Calculated properties

Calculations on Al2 As1 B2 N3 (Pmm2, no. 25) with DFT (LDA) (remark: doubtful: it includes the strain energy of another functional's geometry) yield an enthalpy of formation of -0.7 eV per atom.